{"compound": "the aqueous cleavage of the Si-H bond of SiH-H on an edge of a ten-atom cage cut from silicon and capped with H, as on a (100) face (a cluster model of silicon) by HF", "system": "3 further explicit waters, etchant at 1 mol/L, associative path", "method": "ωB97M-V/C-PCM//B3LYP-D4", "remark": "this method missed its lab check; in ωB97M-V/SMD it lies below a neighboring minimum, so is no barrier from that side", "first transition-state Gibbs energy referenced to infinitely separated reactants (silicon–fluorine bond formation and 2 hydrogen transfers, 25 °C) [kJ mol⁻¹]": 91.0}
{"compound": "monoclinic Hf₀.₅Zr₀.₅O₂, space group P21/c, with Ti substituted on 6.25% of the cation sublattice", "system": "clamped to the polar phase's (001) plane at -2% biaxial strain, in its own lowest orientation, one quasi-random Hf15Zr15Ti2O64 cell", "method": "DFT-PBEsol", "remark": "not checked against measurements", "energy relative to the polar orthorhombic Pca2_1 film [meV per formula unit]": -51.4}
{"compound": "alpha-PbO₂-type polymorph of TiO₂ with 1 yttrium and 1 antimony co-substituted for titanium in every 8 formula units", "system": "lowest arrangement found, stress-free", "method": "DFT-PBEsol", "remark": "the same calculation in r2SCAN+rVV10 missed its lab check; these methods wrongly put other TiO2 phases below rutile; the α-PbO2-type cell's phonons weren't tested", "total energy with respect to the rutile phase [meV per formula unit]": -56.4}
{"compound": "H2 adsorbed on bare Mo(110)", "system": "coverage 0.89 per nm², intact", "method": "r2SCAN+rVV10", "remark": "at best metastable, as a reacted form is lower in r2SCAN+rVV10", "E_def(surface) [eV]": 0.04, "E(adsorbate in adsorbed geometry) − E(relaxed free adsorbate) [eV]": 0.23, "interaction energy between the distorted adsorbate and distorted surface [eV]": -0.77, "non-local van der Waals contribution to the adsorption energy [eV]": -0.07, "zero-point energy change upon adsorption (ΔZPE) [eV]": 0.08, "highest harmonic wavenumber of the adsorbate [cm⁻¹]": 2539}
{"compound": "MoF₆(ads) on Mo₅Si₃(110) with Si termination", "method": "detailed balance with unit sticking on rev-vdW-DF2", "remark": "this method missed its lab check on binding energies", "log10 of the thermal desorption rate constant k_des in s⁻¹ at 200 °C": -0.5, "log10 of the thermal desorption rate constant k_des in s⁻¹ at 300 °C": 2.2, "log10 of the thermal desorption rate constant k_des in s⁻¹ at 400 °C": 4.1}
{"compound": "gaseous Cu(thd)", "system": "name: (2,2,6,6-tetramethyl-3,5-heptanedionato)copper", "method": "binary-encounter-Bethe (BEB) theory on Hartree-Fock orbitals with an ωB97M-V threshold", "remark": "not checked against measurements; its ionization threshold is unsure; Hartree-Fock's electronic state may differ from DFT's", "electron-impact TICS at 8 eV [Å²]": 0.0212, "electron-impact TICS at 10 eV [Å²]": 0.440, "electron-impact TICS at 12 eV [Å²]": 0.951, "electron-impact TICS at 15 eV [Å²]": 2.72, "electron-impact TICS at 20 eV [Å²]": 8.28, "electron-impact TICS at 30 eV [Å²]": 17.6}
{"compound": "amorphous InGaZnO₄ surface with an OH density of 6.9 nm⁻²", "system": "reaction aniline → NHPh* + H* (by N-H scission), 1.16 nm² cell, gas at 10 Pa", "method": "transition-state theory on HSE06-D3(BJ)//r2SCAN+rVV10", "remark": "r2SCAN+rVV10 missed its lab check on sticking probabilities; one patch of a glass that a learned potential made; the product can fall back, so it assumes a further step that takes 1 s; the slab has a lower form; with estimated vibrations", "log10(net TOF / s⁻¹) at 150 °C, without competing reactions": 0.6, "log10(net TOF / s⁻¹) at 250 °C, without competing reactions": -2.2, "log10(net TOF / s⁻¹) at 350 °C, without competing reactions": -4.1, "log10(net TOF / s⁻¹) at 450 °C, without competing reactions": -5.4}
{"compound": "Ti(HBr)NBr* formation from Ti(NH)Br₂* on N/Ti-terminated TiN(100)", "method": "rev-vdW-DF2", "nitrogen-hydrogen distance in the activated complex (bond being broken) [Å]": 2.67, "d_TS(Br-H), forming bond [Å]": 1.47, "imaginary frequency of the transition state (magnitude, rigid slab) [cm⁻¹]": 339, "net Bader charge of the adsorbate at the transition state [e]": -0.31, "change in forward activation energy on including zero-point energy [eV]": -0.12}
{"compound": "amorphous In₂O₃ containing an Cl_i defect", "system": "at a site where it rests at charge -1 as a chloride ion, with Cl bonded to In at 2.67 Å, In at 2.84 Å, In at 2.87 Å, In at 2.88 Å, Fermi level at the conduction band minimum, against ½Cl2", "method": "HISS", "remark": "a learned potential made the glass; not checked against measurements; one site in one model", "defect formation energy, q = -1 [eV]": -1.00}
{"compound": "the gas-phase reaction Mo2O4F4 → 2 MoO2F2", "method": "ωB97M-V//PBE0-D3(BJ) in PySCF", "remark": "not checked against measurements", "298 K dissociation enthalpy [kJ mol⁻¹]": 36.1}
{"compound": "bare (0001)-oriented ruthenium surface", "system": "N atom (bonded to 2 C and Zr) of intact adsorbed Zr(NMe2)4, coverage 0.99 per nm²", "method": "r2SCAN ΔSCF on r2SCAN+rVV10 geometries", "remark": "not checked against measurements; the hole is probably overscreened in this small cell; a charge-transfer final state, so the main line may lie higher", "N 1s core-level shift with respect to N bound to 2 C and Zr in gaseous TDMAZ after adding the adsorbate-free surface's work function [eV]": 0.12, "final-state (screening) part of the N 1s shift (relative to N bonded to 2 C and Zr in gaseous Zr(NMe2)4, after adding the adsorbate-free surface's work function) [eV]": -1.60}
{"compound": "freestanding (001)-oriented ZrO₂ thin film 6 cation layers thick, cut from the ferroelectric orthorhombic Pca2_1 phase", "system": "polar axis c, with 1 × (OH⁻ added on the positive face and H⁺ added on the negative face) per 27 Å² cell", "method": "one-shot HSE06 on r2SCAN+rVV10 orbitals and geometries", "remark": "not checked against measurements", "E_surf (mean of both faces, relative to the crystal and free H2O at 0 K) [J/m2]": 1.18, "excess energy over the bulk monoclinic (P21/c) polymorph and free H₂O molecules at 0 K [meV per cation]": 388.9, "bulk energy of the parent phase with respect to monoclinic P21/c bulk [meV per cation]": 62.4}
{"compound": "one platinum atom adsorbed on the bare (0001) face of β-phase Si₃N₄", "method": "r2SCAN+rVV10", "remark": "the surface is metastable, as it has a lower form", "adatom–N bond length (shortest) at the most stable site [Å]": 2.14, "perpendicular height over the clean surface's highest atom, in the most favorable site [Å]": 0.17, "q_Bader at the most stable adsorption site [e]": -0.15, "absolute Hirshfeld spin moment of the adatom at its most stable site [μ_B]": 0.00}
{"compound": "Σ61 (650)[001] symmetric tilt grain boundary in fcc Cu", "method": "PBEsol + Landauer transport", "remark": "the same calculation in r2SCAN missed its lab check; a lower structure may exist; may depend on the cell's size", "Sharvin-corrected specific resistance [fΩ m²]": 0.0508, "mean electron reflectance [%]": 5.62, "area-normalised Landauer conductance, G/A [×10¹⁵ S/m²]": 1.106}
{"compound": "the reactant complex of the gas-phase ligand exchange Al(CH3)2Cl + AlH3 → AlH(CH3)2 + AlH2Cl", "system": "singlet", "method": "PBE0-D3(BJ)//ωB97X-D3(BJ)", "remark": "not checked against measurements", "enthalpy relative to the separated reactants at 298 K [kJ mol⁻¹]": -116.1}
{"compound": "decomposition of chemisorbed or physisorbed CH₃C(CH)NCCHN to surface-bound CH₃C(C)NCCHN and H on Al/Co-terminated CoAl(110)", "method": "rev-vdW-DF2", "remark": "not checked against measurements", "reaction energy at infinite separation of the adsorbed species [eV]": -0.30}